Simulation summary

With r2SCAN+rVV10, we obtain for an isolated AlN(0001) slab of 3 cation planes built from the P6_3mc wurtzite phase (2×2 cell, with 1 × (N³⁻ added on the positive face and N³⁻ taken off on the negative face) per 33 Å² cell) (remark: not checked against measurements) a mean bond length of nitrogen with 3 cation neighbours on the negatively polarised face of 1.79 Å and an average partial charge (Bader) of N with cation coordination number 3 at the negative polar surface of -2.31 e.
With r2SCAN+rVV10, we obtain for an isolated GaN(0001) slab of 6 cation planes built from the P6_3mc wurtzite phase (bare) (remark: not checked against measurements) a mean bond length of nitrogen with 3 cation neighbours on the negatively polarised face of 1.87 Å and an average partial charge (Bader) of N with cation coordination number 3 at the negative polar surface of -1.40 e.
With r2SCAN+rVV10, we obtain for an m-HfO₂ (110) slab in vacuum (P21/c, 8 cation layers) (with 1 × (3 O replaced by 2 N) on each face per 38 Å² cell) (remark: not checked against measurements) a mean bond distance from surface N to its 3 nearest-neighbor cations of 2.14 Å, a mean QTAIM charge of surface N with 3 nearest-neighbour cations of -1.75 e, a mean bond distance from surface O to its 3 nearest-neighbor cations of 2.10 Å and a mean QTAIM charge of surface O with 3 nearest-neighbour cations of -1.31 e.
With r2SCAN+rVV10, we obtain for a free-standing (112) film of 8 cation layers cut from tetragonal (P42/nmc) Hf0.5Zr0.5O2 (indexed on a 3.6 × 3.6 × 5.2 Å cell, Hf and Zr in alternate planes, with 1 × (3 O replaced by 2 N) on each face per 37 Å² cell) (remark: not checked against measurements; it may have no barrier to the lower form; only metastable) an average bond length d_avg of N coordinated to 3 metal atoms at the surface with higher E_vac of 2.13 Å, an average Bader charge of 3-fold cation-coordinated nitrogen at the higher-vacuum-level surface of -1.75 e, an average bond length d_avg of O coordinated to 3 metal atoms at the surface with higher E_vac of 2.10 Å, an average Bader charge of 3-fold cation-coordinated oxygen at the higher-vacuum-level surface of -1.32 e, an average bond length d_avg of O coordinated to 4 metal atoms at the surface with higher E_vac of 2.25 Å and an average Bader charge of 4-fold cation-coordinated oxygen at the higher-vacuum-level surface of -1.36 e.